Crystal	Symmetry	Case	Functional	Curie temperature T_C in the mean-field approximation (linear-response method) [K]
cubic Rh2CoGa	Fm-3m	transition: Curie	PBE linear response, mean field	780